HSE06 gives β-oxalic acid a calculated band gap of 5.0 eV. r2SCAN+rVV10 gives LaGaBi2 [P4/mmm] a calculated band gap of 0.0 eV. r2SCAN gives tetragonal Al6 Mo1 Zr1 [P4/mmm] a calculated band gap of 0.0 eV. r2SCAN+rVV10 predicts that PmBr2F [R3m] (remark: 4f levels left out) has a calculated band gap of 4.1 eV.